Calculated properties

Crystal, Theory, Remark, Barrier height from the adsorbed reactant to the transition state [eV]
CHC(C)O* fragmentation step giving CCO* + CH* on an Cu(111) slab, r²SCAN+rVV10//rev-vdW-DF2, "the same calculation in rev-vdW-DF2 missed its lab check; a lower path, on which other bonds change too, may exist", 0.66